crystal & case & method & remark & bulk-referenced out-of-plane strain between cation planes 7 and 8 (labeled from the face with positive bound polarization charge) [%] \\
\hline
unsupported 8-cation-layer (011) slab cleaved from ferroelectric o-Hf$_{0.5}$Zr$_{0.5}$O$_{2}$ (Pca21) & spontaneous polarization along c, Hf/Zr/Hf/Zr plane sequence, bare slab & r2SCAN+rVV10 & this method missed its lab check; it may have no barrier to the lower form; only metastable & -18.5 \\